{"formula": "Ca2BN2Cl", "sg": "Pnma", "case": "(001) surface, 9.0 Å film", "xc": "r²SCAN", "surface energy per unit area [J/m2]": 1.80}